Relaxed structures from a DFT study of interstitial Cr in MgZn7Se8 (F-43m)

They can include metastable forms and reference structures, such as a clean host or a free molecule. Learned potentials proposed many of the starting structures, and made any amorphous part.

A periodic cell (CrMg4Se32Zn28, charge +1, atomic moments summing to 3.9 μB), relaxed in r2SCAN:
65
Lattice="0 11.4043 0 -11.4043 0 0 0 0 11.4043" pbc="T T T"
Zn -5.697 0.001 0.02
Zn -8.535 2.854 0.022
Zn -2.852 2.863 0.026
Zn -11.402 5.698 0.01
Mg -5.692 5.705 0
Zn -2.848 8.544 0.006
Zn -8.539 8.561 0.011
Se -4.256 1.416 1.433
Se -1.413 4.278 1.433
Se -9.956 7.115 1.417
Se -7.103 9.967 1.433
Se -1.455 9.956 1.434
Se -9.935 1.469 1.467
Se -7.147 4.253 1.468
Se -4.225 7.15 1.458
Zn -0.102 8.443 2.744
Zn -5.619 2.911 2.798
Zn -5.672 8.534 2.85
Zn -8.559 11.376 2.797
Zn -11.397 2.861 2.856
Zn -8.538 5.701 2.867
Zn -2.852 5.681 2.853
Zn -2.825 11.397 2.857
Se -7.109 1.482 4.219
Se -9.93 4.244 4.242
Se -1.465 7.137 4.247
Se -10.054 9.911 4.222
Se -4.202 9.923 4.229
Se -1.423 1.443 4.273
Se -4.263 4.28 4.295
Se -7.101 7.124 4.271
Mg -5.577 0.009 5.7
Zn -0.084 0.005 5.721
Zn -8.542 2.909 5.723
Zn -2.829 2.864 5.719
Mg -11.375 5.711 5.7
Zn -5.696 5.699 5.714
Zn -8.532 8.498 5.698
Zn -2.828 8.543 5.712
Cr -8.603 11.394 5.701
Se -7.109 4.282 7.145
Se -4.256 7.121 7.125
Se -10.038 1.492 7.2
Se -4.203 1.482 7.188
Se -1.454 4.28 7.159
Se -9.932 7.17 7.171
Se -7.091 9.93 7.192
Se -1.426 9.968 7.152
Zn -8.53 0.024 8.626
Zn -2.836 0.002 8.577
Zn -5.676 2.864 8.573
Zn -8.544 5.707 8.556
Zn -2.841 5.714 8.576
Zn -11.395 8.543 8.575
Zn -5.609 8.476 8.636
Zn -0.1 2.96 8.664
Se -9.926 9.943 9.945
Se -7.101 1.447 9.997
Se -1.465 1.463 9.977
Se -9.955 4.29 9.997
Se -4.225 4.252 9.957
Se -1.412 7.131 9.991
Se -7.16 7.163 9.954
Se -4.262 9.989 9.997
Mg -11.377 0.006 11.401

A periodic cell (CrMg4Se32Zn28, charge +1, atomic moments summing to 3.9 μB), relaxed in r2SCAN with forces of up to 0.19 eV/Å left:
65
Lattice="0 11.4043 0 -11.4043 0 0 0 0 11.4043" pbc="T T T"
Mg -0.091 0.048 0.006
Mg -5.68 5.642 0.003
Zn -8.591 8.536 0.055
Se -9.973 1.435 1.435
Se -4.308 1.413 1.39
Se -7.197 4.228 1.414
Se -1.464 4.25 1.397
Se -10.025 7.098 1.398
Se -4.273 7.152 1.426
Se -1.49 9.926 1.417
Se -7.15 9.973 1.4
Zn -5.735 2.847 2.805
Zn -0.042 2.819 2.815
Zn -8.589 5.673 2.807
Zn -2.894 5.679 2.812
Zn -5.735 8.534 2.816
Zn -0.039 8.539 2.81
Zn -8.592 11.378 2.824
Zn -2.878 11.387 2.804
Se -1.462 1.404 4.241
Se -7.209 1.467 4.181
Se -9.969 4.207 4.185
Se -4.307 4.257 4.238
Se -7.151 7.093 4.227
Se -1.51 7.159 4.185
Se -4.255 9.918 4.183
Se -10.021 9.959 4.24
Mg -5.63 0.093 5.55
Mg -0.119 5.605 5.563
Zn -8.585 8.518 5.58
Zn -8.59 2.834 5.666
Zn -2.882 2.837 5.664
Zn -5.73 5.673 5.665
Zn -2.886 8.536 5.663
Zn -0.043 11.386 5.666
Se -7.08 10.034 7.034
Se -10.02 1.417 7.081
Se -4.25 1.45 7.134
Se -7.149 4.246 7.09
Se -1.499 4.219 7.129
Se -10.066 7.038 7.071
Se -4.3 7.103 7.08
Se -1.459 9.958 7.085
Cr -8.587 8.584 8.373
Zn -8.576 0.06 8.509
Zn -5.726 2.821 8.518
Zn -0.038 2.835 8.516
Zn -8.6 5.579 8.53
Zn -2.887 5.677 8.516
Zn -0.121 8.505 8.522
Zn -5.652 8.555 8.504
Zn -2.875 11.378 8.518
Se -1.503 1.455 9.897
Se -4.271 4.219 9.898
Se -7.169 7.113 9.941
Se -7.152 1.415 9.95
Se -10.022 4.233 9.968
Se -1.476 7.091 9.962
Se -10.023 9.958 9.962
Se -4.297 9.972 9.952
Zn -8.588 2.817 11.387
Zn -2.89 2.835 11.371
Zn -0.046 5.667 11.383
Zn -2.887 8.537 11.377
Zn -5.731 11.395 11.376

A periodic cell (CrMg4Se32Zn28, atomic moments summing to 3.3 μB), relaxed in r2SCAN with forces of up to 0.12 eV/Å left:
65
Lattice="0 11.4043 0 -11.4043 0 0 0 0 11.4043" pbc="T T T"
Mg -11.35 0.054 0.015
Zn -2.839 2.863 0.033
Mg -5.723 5.682 0.014
Zn -8.539 8.566 0.031
Zn -2.828 8.568 0.029
Zn -8.485 2.907 0.128
Zn -0.071 5.793 0.107
Zn -5.604 11.324 0.105
Se -4.238 7.167 1.448
Se -4.255 1.439 1.466
Se -9.926 1.475 1.531
Se -1.426 4.287 1.471
Se -9.961 7.151 1.466
Se -7.116 9.979 1.471
Se -1.427 9.977 1.452
Se -7.108 4.292 1.588
Zn -8.549 0.017 2.89
Zn -11.386 2.854 2.888
Zn -5.674 2.867 2.908
Zn -8.536 5.725 2.904
Zn -2.866 5.731 2.867
Zn -5.676 8.539 2.868
Zn -0.004 8.585 2.865
Zn -2.82 11.4 2.867
Se -1.465 7.191 4.242
Se -4.216 9.941 4.242
Se -1.405 1.426 4.287
Se -7.136 1.461 4.274
Se -9.945 4.268 4.273
Se -4.263 4.304 4.296
Se -7.102 7.138 4.294
Se -9.977 9.996 4.288
Zn -8.54 2.866 5.686
Zn -2.833 2.868 5.661
Zn -5.666 5.738 5.709
Mg -0.009 5.738 5.708
Zn -8.536 8.565 5.66
Zn -2.84 8.568 5.729
Mg -5.666 11.399 5.71
Zn -0.03 11.373 5.71
Se -9.97 1.435 7.149
Se -4.163 1.452 7.11
Se -1.513 4.283 7.111
Se -9.954 7.237 7.113
Se -7.123 9.891 7.104
Se -7.114 4.286 7.158
Se -4.263 7.144 7.155
Se -1.422 9.984 7.168
Zn -5.585 2.809 8.535
Zn -0.114 2.897 8.515
Zn -8.591 5.815 8.53
Zn -8.515 11.284 8.509
Zn -2.85 0.01 8.588
Zn -2.845 5.715 8.583
Zn -11.401 8.551 8.587
Zn -5.693 8.566 8.582
Cr -8.518 2.873 9.107
Se -6.87 1.147 9.8
Se -10.24 4.528 9.809
Se -1.458 1.477 9.964
Se -4.226 4.243 9.963
Se -7.16 7.178 9.961
Se -1.442 7.159 10.001
Se -9.933 9.943 9.963
Se -4.236 9.958 9.999

A periodic cell (CrMg4Se32Zn28, atomic moments summing to 3.3 μB), relaxed in r2SCAN with forces of up to 0.13 eV/Å left:
65
Lattice="0 11.4043 0 -11.4043 0 0 0 0 11.4043" pbc="T T T"
Mg -11.384 0.022 0.02
Zn -8.531 2.872 0.027
Mg -5.7 5.708 0.015
Se -4.281 1.503 1.356
Se -1.382 4.209 1.363
Se -9.898 7.107 1.352
Se -7.187 10.02 1.355
Se -9.927 1.469 1.472
Se -7.137 4.254 1.482
Se -4.221 7.18 1.484
Se -1.45 9.948 1.489
Zn -2.892 0.135 2.824
Zn -2.812 5.551 2.804
Zn -11.264 8.496 2.82
Zn -5.853 8.59 2.8
Zn -8.54 0.014 2.878
Zn -11.386 2.841 2.877
Zn -5.686 2.843 2.875
Zn -8.557 5.692 2.864
Cr -2.834 8.599 3.407
Se -1.187 6.861 4.039
Se -4.565 10.244 4.029
Se -1.418 1.433 4.297
Se -7.172 1.49 4.256
Se -9.926 4.232 4.257
Se -4.264 4.267 4.296
Se -7.137 7.133 4.285
Se -9.958 9.976 4.285
Zn -8.534 2.876 5.707
Zn -2.827 2.862 5.739
Zn -5.666 5.741 5.722
Zn -8.531 8.566 5.735
Zn -0.011 11.376 5.73
Mg -5.77 0.086 5.802
Mg -11.33 5.646 5.792
Zn -2.792 8.643 5.817
Se -9.963 1.438 7.11
Se -7.105 4.296 7.122
Se -4.223 1.484 7.201
Se -1.449 4.246 7.209
Se -4.27 7.139 7.187
Se -9.92 7.178 7.199
Se -7.163 9.954 7.211
Se -1.361 10.034 7.262
Zn -8.572 0.029 8.569
Zn -2.831 0.03 8.601
Zn -11.377 2.829 8.557
Zn -5.698 2.884 8.572
Zn -8.522 5.7 8.565
Zn -2.856 5.728 8.584
Zn -11.37 8.568 8.603
Zn -5.681 8.551 8.584
Se -7.134 1.462 9.97
Se -1.426 1.466 9.962
Se -9.944 4.264 9.966
Se -4.243 4.271 9.957
Se -1.397 7.125 10
Se -7.137 7.158 9.951
Se -9.937 9.977 9.967
Se -4.275 10.008 9.999
Zn -5.719 0.039 11.396
Zn -2.833 2.867 11.352
Zn -11.371 5.672 11.396
Zn -8.534 8.564 11.353
Zn -2.833 8.567 11.367

A periodic cell (CrMg4Se32Zn28, charge +1, atomic moments summing to 4.1 μB), relaxed in r2SCAN:
65
Lattice="0 11.4043 0 -11.4043 0 0 0 0 11.4043" pbc="T T T"
Zn -8.587 2.844 0
Zn -2.87 8.574 0.014
Se -4.223 1.38 1.371
Se -1.435 4.297 1.43
Se -10.035 7.193 1.371
Se -7.14 9.997 1.429
Se -9.963 1.472 1.466
Se -7.168 4.254 1.458
Se -4.254 7.18 1.463
Se -1.461 9.96 1.453
Zn -5.592 2.744 2.74
Zn -8.673 5.826 2.749
Zn -8.589 0 2.842
Zn -0.039 2.841 2.844
Zn -2.857 5.736 2.843
Zn -5.695 8.586 2.841
Zn -0.031 8.586 2.864
Zn -2.829 11.387 2.87
Se -7.171 1.468 4.243
Se -9.953 4.243 4.244
Se -1.464 7.175 4.242
Se -4.244 9.958 4.247
Se -1.44 1.436 4.29
Cr -7.127 4.281 4.285
Se -4.276 4.287 4.28
Se -7.131 7.151 4.28
Se -9.987 9.986 4.28
Mg -5.697 0.006 5.711
Zn -2.859 2.844 5.736
Mg -0.008 5.726 5.711
Zn -8.584 8.57 5.732
Zn -2.832 8.587 5.693
Zn -0.035 11.383 5.695
Zn -8.668 2.746 5.835
Zn -5.602 5.819 5.828
Se -1.442 9.998 7.143
Se -10.042 1.374 7.19
Se -4.256 1.468 7.173
Se -7.133 4.285 7.151
Se -1.464 4.258 7.16
Se -9.965 7.181 7.178
Se -4.222 7.193 7.183
Se -7.166 9.957 7.16
Zn -2.871 0.017 8.57
Zn -5.69 2.84 8.588
Zn -0.034 2.875 8.576
Zn -8.584 5.734 8.573
Zn -2.827 5.699 8.584
Zn -5.723 8.586 8.574
Zn -0.026 8.572 8.57
Zn -8.544 11.383 8.584
Se -1.466 1.469 9.947
Se -7.166 7.175 9.944
Se -9.956 9.953 9.949
Se -7.141 1.437 9.988
Se -9.988 4.286 9.98
Se -4.242 4.257 9.95
Se -1.441 7.152 9.992
Se -4.285 9.99 9.981
Mg -0.005 0.013 11.401
Zn -2.831 2.878 11.388
Mg -5.696 5.725 11.398
Zn -0.034 5.7 11.381
Zn -8.543 8.586 11.384
Zn -5.729 11.389 11.385

A periodic cell (CrMg4Se32Zn28, charge +3, atomic moments summing to 2.6 μB), relaxed in r2SCAN with forces of up to 0.11 eV/Å left:
65
Lattice="0 11.4043 0 -11.4043 0 0 0 0 11.4043" pbc="T T T"
Zn -5.702 0.007 0.02
Mg -0.001 0.007 0.01
Zn -0.017 5.723 0.009
Se -4.252 1.424 1.408
Se -1.419 4.27 1.404
Se -10.007 7.171 1.407
Se -4.257 7.165 1.447
Se -7.158 10.008 1.409
Se -9.946 1.481 1.483
Se -7.107 4.315 1.501
Se -1.472 9.949 1.458
Zn -5.723 2.663 2.85
Zn -8.754 5.712 2.844
Zn -0.029 8.567 2.848
Zn -2.865 11.389 2.839
Zn -8.551 0.017 2.857
Zn -0.017 2.873 2.854
Cr -5.688 5.729 2.882
Zn -2.708 5.683 2.868
Zn -5.737 8.723 2.863
Se -1.428 1.42 4.251
Se -7.197 1.46 4.277
Se -9.961 4.226 4.264
Se -4.325 4.296 4.276
Se -7.118 7.102 4.267
Se -1.469 7.194 4.253
Se -9.998 10.004 4.254
Se -4.228 9.954 4.254
Mg -5.699 0.007 5.687
Zn -0.016 0.008 5.728
Zn -8.587 2.841 5.74
Mg -0.008 5.719 5.682
Zn -2.848 8.579 5.732
Zn -2.665 2.651 5.909
Zn -5.719 5.711 5.921
Zn -8.778 8.751 5.904
Se -9.997 1.432 7.145
Se -1.429 9.993 7.136
Se -4.263 1.437 7.188
Se -7.165 4.261 7.166
Se -1.446 4.273 7.167
Se -9.987 7.154 7.183
Se -4.264 7.166 7.163
Se -7.159 9.978 7.16
Zn -8.576 0.015 8.567
Zn -0.014 2.849 8.574
Zn -5.688 2.87 8.56
Zn -8.564 5.732 8.561
Zn -2.843 5.718 8.563
Zn -5.722 8.584 8.56
Zn -0.024 8.582 8.575
Zn -2.84 11.393 8.582
Se -1.448 1.452 9.944
Se -4.197 4.222 9.92
Se -7.2 7.216 9.919
Se -9.958 9.967 9.942
Se -7.102 1.434 9.974
Se -9.99 4.316 9.976
Se -1.424 7.129 9.979
Se -4.306 10 9.979
Zn -8.732 2.69 11.22
Mg -5.701 5.716 11.193
Zn -2.771 8.662 11.287
Zn -2.825 2.829 11.383
Zn -8.585 8.586 11.39

A periodic cell (CrMg8Se64Zn56, charge +2, atomic moments summing to 3.4 μB), relaxed in r2SCAN:
129
Lattice="-11.4043 0 11.4043 0 11.4043 11.4043 -11.4043 11.4043 0" pbc="T T T"
Zn -2.829 2.834 0.027
Mg -5.697 5.702 0.024
Zn -8.57 8.574 0.028
Zn -2.848 0.002 2.848
Zn -11.403 8.556 2.849
Zn -5.704 2.853 2.858
Zn -8.552 5.702 2.858
Zn -2.854 5.707 2.861
Zn -5.701 8.552 2.86
Se -4.271 4.276 4.275
Se -7.127 7.131 4.276
Se -9.968 9.997 4.274
Se -12.81 12.839 4.273
Zn -2.85 2.86 5.697
Zn -5.7 5.705 5.696
Zn -14.227 8.581 5.682
Zn -8.546 8.556 5.697
Zn -2.849 8.555 5.707
Zn -11.427 11.383 5.682
Zn -8.641 14.174 5.963
Se -7.127 4.276 7.119
Se -4.271 7.131 7.119
Se -9.949 7.171 7.144
Se -12.828 9.98 7.13
Se -7.155 9.97 7.138
Se -15.637 12.859 7.144
Se -12.838 15.652 7.138
Se -10.042 12.764 7.218
Zn -5.694 2.854 8.522
Zn -8.551 5.713 8.522
Zn -2.831 5.719 8.528
Zn -11.398 8.552 8.543
Zn -5.685 8.574 8.528
Zn -14.258 11.414 8.546
Zn -14.223 5.672 8.593
Zn -17.139 8.587 8.595
Zn -0.015 8.57 8.571
Zn -8.518 11.373 8.593
Zn -2.833 11.389 8.571
Zn -5.66 14.214 8.645
Zn -11.439 14.291 8.595
Zn -8.593 17.149 8.646
Se -9.994 4.279 9.937
Se -7.16 7.179 9.911
Se -9.953 9.949 9.941
Se -18.529 12.814 9.938
Se -12.858 12.853 9.945
Se -15.628 15.645 9.91
Se -12.832 7.137 9.974
Se -15.672 9.978 9.975
Se -4.275 9.978 9.982
Se -7.129 12.814 10.019
Se -9.993 15.678 10.018
Se -12.828 18.531 9.982
Zn -8.589 2.818 11.307
Mg -5.672 5.729 11.323
Zn -11.442 5.67 11.357
Zn -14.262 8.551 11.411
Zn -8.518 8.595 11.356
Zn -2.833 8.572 11.39
Zn -17.14 11.369 11.359
Mg -11.399 11.407 11.41
Zn -5.684 11.388 11.431
Mg -0.007 11.393 11.398
Zn -14.215 14.29 11.359
Zn -8.557 14.254 11.44
Zn -11.421 17.125 11.432
Se -10.057 7.207 12.729
Se -15.604 12.753 12.734
Se -4.271 12.827 12.843
Se -21.34 12.873 12.835
Se -18.568 15.648 12.777
Se -9.98 18.536 12.843
Se -15.651 18.563 12.832
Se -12.806 4.276 12.855
Se -15.642 7.167 12.876
Se -12.864 9.946 12.858
Se -18.533 10.003 12.857
Se -7.128 9.957 12.855
Se -9.955 12.856 12.882
Se -7.16 15.648 12.872
Se -12.853 15.682 12.856
Se -12.86 21.351 12.869
Zn -8.657 5.828 14.008
Zn -16.984 14.157 14.009
Zn -19.988 11.426 14.236
Zn -22.792 14.226 14.232
Zn -14.269 17.147 14.233
Zn -17.07 19.947 14.23
Zn -11.437 8.583 14.278
Zn -14.228 11.375 14.278
Zn -8.551 11.411 14.267
Zn -11.403 14.261 14.267
Se -18.564 13.004 15.647
Se -21.213 15.647 15.645
Se -9.947 15.648 15.65
Se -12.874 18.558 15.649
Se -15.653 21.336 15.646
Se -12.849 7.154 15.655
Se -15.653 9.956 15.653
Se -9.972 9.96 15.685
Se -12.849 12.836 15.687
Se -7.158 12.859 15.651
Cr -18.534 15.685 15.651
Se -15.802 15.679 15.679
Se -18.534 18.409 15.678
Mg -17.094 11.434 17.102
Zn -11.406 11.405 17.112
Mg -5.703 11.402 17.104
Zn -14.281 14.214 17.136
Zn -8.551 14.258 17.099
Mg -22.779 17.116 17.103
Mg -11.403 17.101 17.105
Zn -20.004 19.938 17.137
Zn -17.012 17.206 17.343
Se -12.828 9.977 18.533
Se -9.98 12.826 18.521
Se -12.889 15.641 18.543
Se -18.57 21.323 18.543
Se -15.657 12.852 18.598
Se -18.523 15.685 18.631
Se -21.358 18.553 18.597
Se -15.612 18.599 18.621
Zn -8.572 11.386 19.932
Zn -11.423 14.237 19.932
Se -12.859 12.862 21.354
Se -15.626 15.645 21.388
Se -18.563 18.583 21.391
Se -21.347 21.35 21.352

A periodic cell (CrMg8Se64Zn56, charge +1, atomic moments summing to 4 μB), relaxed in r2SCAN:
129
Lattice="-11.4043 0 11.4043 0 11.4043 11.4043 -11.4043 11.4043 0" pbc="T T T"
Zn -2.861 0.01 2.869
Zn -11.408 8.552 2.869
Se -4.271 4.263 4.253
Se -7.149 7.141 4.252
Se -9.984 9.986 4.271
Se -12.828 12.832 4.273
Zn -5.806 5.608 5.597
Zn -2.864 2.833 5.692
Zn -14.256 8.557 5.705
Zn -8.583 8.551 5.694
Zn -11.411 11.406 5.702
Se -7.148 4.262 7.133
Se -4.336 7.07 7.069
Se -12.835 9.98 7.125
Se -7.192 9.959 7.146
Se -9.984 12.835 7.119
Se -12.855 15.624 7.142
Se -9.959 7.163 7.158
Se -15.65 12.856 7.158
Zn -8.531 0.013 8.539
Zn -5.707 2.836 8.542
Zn -11.404 2.881 8.547
Zn -14.258 5.718 8.549
Zn -8.578 5.706 8.545
Cr -2.832 8.528 8.548
Zn -11.415 8.558 8.548
Zn -5.795 8.556 8.55
Zn -17.102 8.557 8.552
Zn -14.256 11.403 8.55
Zn -8.582 11.414 8.555
Zn -11.407 14.241 8.556
Zn -14.251 17.018 8.551
Se -9.957 9.946 9.94
Se -12.864 12.856 9.943
Se -9.979 4.279 9.982
Se -12.833 7.132 9.974
Se -7.185 7.15 9.956
Se -15.681 9.98 9.972
Se -4.324 10.027 10.027
Se -18.533 12.834 9.979
Se -7.149 12.851 9.965
Se -15.66 15.627 9.951
Se -9.965 15.669 9.964
Se -12.766 18.471 10.043
Mg -11.402 0.004 11.406
Zn -14.261 2.881 11.403
Zn -8.555 2.855 11.405
Zn -11.409 5.711 11.398
Mg -5.707 5.698 11.405
Zn -19.938 8.554 11.398
Zn -14.258 8.558 11.391
Zn -8.577 8.562 11.403
Zn -17.105 11.407 11.395
Mg -11.405 11.405 11.401
Zn -14.25 14.242 11.399
Zn -8.561 14.263 11.412
Mg -5.706 17.105 11.403
Zn -5.8 11.506 11.493
Zn -11.303 17.01 11.504
Zn -14.255 19.956 11.495
Se -12.825 4.28 12.828
Se -9.979 7.124 12.827
Se -15.649 7.164 12.848
Se -12.866 9.947 12.85
Se -18.535 9.987 12.823
Se -7.147 9.974 12.842
Se -15.687 12.836 12.822
Se -4.271 12.85 12.842
Se -12.843 15.669 12.841
Se -9.965 18.548 12.841
Se -21.351 12.866 12.861
Se -9.951 12.867 12.857
Se -18.569 15.648 12.863
Se -7.167 15.65 12.859
Se -15.665 18.556 12.883
Se -12.855 21.365 12.885
Zn -14.26 5.708 14.228
Zn -17.111 8.553 14.224
Zn -11.402 8.563 14.229
Zn -14.25 11.417 14.225
Zn -8.555 11.428 14.249
Zn -11.394 14.265 14.246
Zn -8.56 17.1 14.247
Zn -11.401 2.856 14.252
Zn -8.554 5.703 14.253
Zn -5.71 8.566 14.272
Zn -19.959 11.413 14.252
Zn -17.112 14.26 14.253
Zn -5.722 14.26 14.251
Zn -14.252 17.113 14.271
Se -12.851 7.152 15.622
Se -15.66 9.962 15.615
Se -18.567 12.866 15.645
Se -7.162 12.864 15.646
Se -21.35 15.649 15.644
Se -9.948 15.651 15.641
Se -9.963 9.975 15.658
Se -12.841 12.854 15.658
Se -15.688 15.687 15.675
Se -18.534 18.532 15.678
Se -12.864 18.566 15.655
Se -15.648 21.351 15.652
Zn -14.257 8.558 17.012
Zn -11.306 11.513 17.002
Mg -11.403 5.699 17.1
Zn -8.535 8.566 17.098
Mg -17.112 11.407 17.101
Mg -5.704 11.405 17.102
Zn -19.959 14.261 17.1
Zn -14.254 14.286 17.099
Zn -8.554 14.262 17.086
Zn -17.106 17.117 17.106
Mg -11.405 17.105 17.102
Se -12.774 10.037 18.477
Se -15.663 12.893 18.549
Se -9.963 12.854 18.537
Se -18.536 15.688 18.524
Se -15.682 18.538 18.53
Se -21.33 18.558 18.547
Se -12.867 15.66 18.564
Se -18.559 21.351 18.563
Zn -14.256 11.501 19.954
Zn -17.113 14.287 19.959
Zn -19.94 17.114 19.958
Zn -22.716 19.961 19.958
Se -15.648 15.66 21.345
Se -18.557 18.567 21.348
Se -12.851 12.89 21.362
Se -21.325 21.369 21.356

A periodic cell (CrMg8Se64Zn56, charge +3, atomic moments summing to 2.7 μB), relaxed in r2SCAN:
129
Lattice="-11.4043 0 11.4043 0 11.4043 11.4043 -11.4043 11.4043 0" pbc="T T T"
Zn -11.409 8.545 2.862
Se -7.214 7.214 4.185
Se -12.731 12.732 4.176
Se -9.974 9.979 4.268
Se -4.27 4.277 4.391
Zn -5.87 5.874 5.53
Zn -14.076 14.091 5.491
Zn -8.593 8.594 5.734
Zn -11.361 11.365 5.737
Se -7.011 4.276 7.127
Cr -4.262 4.268 7.135
Se -4.27 7.003 7.127
Se -12.845 9.984 7.123
Se -9.977 12.844 7.122
Se -9.944 7.151 7.159
Se -7.147 9.939 7.158
Se -15.642 13.007 7.162
Se -12.995 15.644 7.161
Zn -8.577 5.758 8.605
Zn -11.413 8.554 8.565
Zn -5.749 8.578 8.607
Zn -14.209 11.387 8.597
Zn -8.545 11.413 8.565
Zn -11.375 14.22 8.59
Zn -17.315 14.097 8.722
Zn -14.081 17.313 8.729
Se -15.643 15.643 9.81
Se -9.941 9.943 9.935
Se -9.972 4.273 9.968
Se -12.834 7.124 9.97
Se -7.163 7.165 9.971
Se -15.682 9.984 9.96
Se -4.266 9.973 9.967
Se -7.12 12.834 9.97
Se -12.851 12.862 9.955
Se -9.976 15.687 9.962
Se -18.625 12.736 10.072
Se -12.727 18.63 10.077
Zn -11.407 5.722 11.396
Mg -5.712 5.715 11.414
Zn -19.942 8.548 11.393
Zn -14.239 8.555 11.392
Zn -8.573 8.576 11.429
Zn -17.068 11.367 11.444
Mg -11.383 11.384 11.422
Zn -5.714 11.41 11.397
Zn -14.215 14.22 11.431
Zn -8.546 14.242 11.395
Zn -11.359 17.071 11.446
Zn -8.593 2.887 11.45
Zn -2.884 8.596 11.452
Se -12.836 4.273 12.832
Se -9.974 7.118 12.83
Se -18.536 9.98 12.829
Se -7.116 9.976 12.829
Se -15.683 12.845 12.829
Se -4.269 12.839 12.83
Se -12.843 15.686 12.829
Se -9.974 18.541 12.829
Se -15.645 7.152 12.861
Se -12.87 9.944 12.864
Se -21.346 12.852 12.862
Se -9.942 12.871 12.863
Se -18.553 15.647 12.864
Se -7.148 15.648 12.864
Se -15.646 18.556 12.865
Se -12.85 21.348 12.865
Zn -11.354 2.888 14.211
Zn -14.2 5.757 14.228
Zn -17.07 8.596 14.211
Zn -11.376 8.576 14.232
Zn -8.573 11.38 14.232
Zn -2.886 11.359 14.212
Zn -5.744 14.209 14.231
Zn -8.593 17.073 14.213
Zn -5.712 8.55 14.264
Zn -19.944 11.417 14.263
Zn -14.24 11.414 14.26
Zn -11.409 14.243 14.259
Zn -17.106 14.267 14.279
Zn -19.947 17.121 14.263
Zn -14.264 17.112 14.278
Se -12.832 7.164 15.641
Se -7.164 12.839 15.637
Se -15.645 9.94 15.658
Se -9.975 9.977 15.688
Se -12.834 12.835 15.685
Se -18.56 12.864 15.65
Se -21.346 15.647 15.657
Se -9.941 15.647 15.658
Se -15.678 15.68 15.686
Se -18.524 18.527 15.685
Se -12.863 18.565 15.651
Se -15.645 21.35 15.658
Mg -11.391 5.715 17.094
Zn -14.197 8.577 17.054
Zn -8.539 8.553 17.093
Mg -17.099 11.415 17.11
Zn -11.406 11.413 17.09
Mg -5.711 11.401 17.092
Zn -8.571 14.205 17.056
Zn -19.931 14.267 17.104
Zn -14.26 14.263 17.114
Zn -17.1 17.105 17.11
Mg -11.416 17.1 17.11
Zn -14.263 19.939 17.106
Se -12.836 9.973 18.535
Se -9.972 12.84 18.534
Se -18.524 15.68 18.532
Se -15.678 18.526 18.532
Se -15.647 12.866 18.563
Se -12.865 15.647 18.565
Se -21.344 18.558 18.562
Se -18.551 21.353 18.564
Zn -11.353 8.598 19.919
Zn -8.592 11.362 19.92
Zn -17.096 14.264 19.949
Zn -19.932 17.113 19.945
Zn -17.104 19.94 19.946
Zn -14.255 11.43 19.951
Zn -11.423 14.262 19.953
Zn -14.26 17.101 19.95
Se -15.645 15.647 21.345
Se -18.559 18.566 21.346
Se -12.856 12.86 21.352
Se -21.344 21.349 21.358
Mg -11.404 11.405 22.804
Zn -14.255 14.262 22.784
Mg -17.1 17.101 22.793

A periodic cell (CrMg4Se32Zn28, charge +2, atomic moments summing to 3.4 μB), relaxed in r2SCAN:
65
Lattice="0 11.4043 0 -11.4043 0 0 0 0 11.4043" pbc="T T T"
Mg -11.395 0.001 0.028
Zn -8.561 2.83 0.035
Zn -2.857 2.826 0.033
Mg -5.719 5.675 0.03
Zn -8.568 8.532 0.035
Zn -5.841 0.109 0.137
Zn -11.291 5.565 0.13
Zn -2.87 8.521 0.143
Se -9.945 1.448 1.484
Se -4.271 1.41 1.457
Se -7.172 4.225 1.48
Se -1.437 4.249 1.455
Se -9.979 7.119 1.459
Se -4.267 7.122 1.5
Se -1.45 9.937 1.479
Se -7.142 9.952 1.456
Zn -11.399 2.826 2.877
Zn -5.731 2.833 2.871
Zn -8.562 5.669 2.873
Zn -2.858 5.674 2.875
Zn -5.713 8.53 2.875
Zn -0.008 8.537 2.873
Zn -8.569 11.395 2.876
Zn -2.849 11.379 2.873
Se -1.452 7.131 4.244
Se -4.264 9.943 4.242
Se -7.176 1.448 4.256
Se -1.441 1.418 4.285
Se -9.944 4.22 4.257
Se -4.268 4.248 4.294
Se -7.147 7.127 4.288
Se -9.974 9.95 4.285
Zn -11.3 0.089 5.616
Zn -5.846 5.556 5.591
Zn -2.86 8.536 5.59
Mg -5.715 0.002 5.702
Zn -8.568 2.826 5.714
Zn -2.849 2.828 5.73
Mg -11.394 5.678 5.703
Zn -8.569 8.536 5.727
Se -4.298 7.112 7.15
Se -1.385 10 7.119
Se -9.973 1.418 7.16
Se -4.269 1.464 7.163
Se -7.141 4.248 7.16
Se -1.442 4.218 7.168
Se -9.931 7.122 7.164
Se -7.185 9.955 7.155
Zn -2.866 0.116 8.571
Zn -5.715 2.826 8.581
Zn -0.004 2.827 8.576
Zn -2.865 5.541 8.585
Zn -8.569 5.67 8.578
Zn -11.273 8.531 8.572
Zn -5.882 8.534 8.578
Cr -2.87 8.534 8.563
Zn -8.567 11.383 8.577
Se -7.151 1.42 9.983
Se -1.453 1.458 9.978
Se -9.972 4.24 9.988
Se -4.267 4.201 9.99
Se -7.198 7.121 9.988
Se -1.385 7.085 10.015
Se -9.933 9.942 9.984
Se -4.312 9.981 10.002
